Compound; Symmetry; System; Method; Remark; Electron affinity [eV]
GeSi3; P-4m2; (100) surface, 13.6 Å film, hydrogen-capped; r²SCAN; -; 3.60
W2SnS4Se2; Cm; 2D sheet, 2 monolayers; rev-vdW-DF2; doubtful; 5.37
NbVN2(100) slab; Imm2; film thickness 5.7 Å; r²SCAN; doubtful; 3.96
ordered Mg0.5Zn0.5O(100) slab; Pmma; film thickness 6.4 Å; r²SCAN; -; 2.47
CaHSBr(11-20) slab; P63mc; film thickness 4.3 Å; GGA-PBEsol; -; 2.56
YWN3(010) slab; C2/m; film thickness 7.1 Å; HSE; -; 3.33
AuNbS3; P21/m; 2D sheet, 2 monolayers; HSE06+D3; -; 5.30
SrI2; Pbca; (010) surface, 22.7 Å film; GGA-PBEsol; -; 2.77
BaAl2Te4(100) slab; P4/nbm; film thickness 4.2 Å; HISS; -; 2.89
LaPTe; -; slab model of the (010) surface, thickness ≈ 8 Å, indices referred to the ordered cell; optB88-vdW; -; 4.33
CsSbF4(100) slab; C2; film thickness 7.5 Å; HSE; -; 1.85
NaAg4Cl5(100) slab; I4/mmm; film thickness 3.9 Å; mTASK; -; 2.21
wolframite-type ScTaO4(110) slab; -; film thickness 3.7 Å; GGA-PBEsol; -; 3.27
PtN2; -; (001) film, about 12 Å thick, with As for the outermost N; r²SCAN; -; 4.47
Ga2Al2NP3(11-20) slab; R3m; film thickness 7.3 Å; mBEEF; -; 3.88
InBiS; C2/m; 2D sheet, 5 monolayers; HSE06+D3; -; 3.81